Calculated properties

Compound  Space group  Case  Theory  Remark  Result
InBAsSb  Pmm2  -  DFT (PBEsol)  -  volume 22 Å³/atom
Mo2Ru3Co  Cm  -  DFT (PBE)  -  volume 14 Å³/atom
TiAlCN  R3m  -  DFT (PBEsol)  doubtful: it includes the strain energy of another functional's geometry  formation energy -1.0 eV/atom
ZrVSi2  Pmmm  -  PET-OMAD-S (machine-learned potential)  -  bulk modulus 141 GPa
GeSiO4  Cc  -0.8% biaxial strain in the (001) plane  revPBE  -  electron effective mass 0.74 m_e
ordered Ga0.5Al0.5BN2  Amm2  uniaxial strain ∥ [100]: +2%  r2SCAN meta-GGA  -  electron effective mass 0.59 m_e
LaGe3  Pm-3m  -  r2SCAN meta-GGA  -  bulk modulus 72 GPa
ordered Sn0.75Si0.25C  P-43m  biaxial ε∥ = -1.6%, (001) plane  DFT-LDA  -  electron effective mass 0.44 m_e